Calculated properties

We ran PBEsol with a finer k-mesh on r2SCAN+rVV10 geometries on a shorted capacitor of wurtzite Al0.67Sc0.33N (0001) between Pt(111) electrodes (8 cation planes thick, ordered alloy with zigzag chains of the rarer cation, fcc Pt strained to fit the film, abrupt single-domain model, with Hf in place of all the outermost cations at its top interface, at the bottom electrode) (remark: the same calculation in r2SCAN+rVV10 missed its lab check; includes any change in the interface's bonding) and found that its n-type SBH difference between polarization states (away from minus toward the electrode) is -0.29 eV.
We ran PBEsol with a finer k-mesh on r2SCAN+rVV10 geometries on a polar Pca2_1 Hf0.5Zr0.5O2(001) slab between the (110) faces of two molybdenum electrodes shorted together (8 cation planes thick, ordered alloy, bcc Mo strained to fit the film, abrupt single-domain model, polarization counted from cubic fluorite, with Y in place of all the outermost cations and 1/2 O removed for each outermost cation at its top interface, at the bottom electrode) (remark: the same calculation in r2SCAN+rVV10 missed its lab check; includes any change in the interface's bonding) and found that its n-type SBH difference between polarization states (away from minus toward the electrode) is 0.07 eV.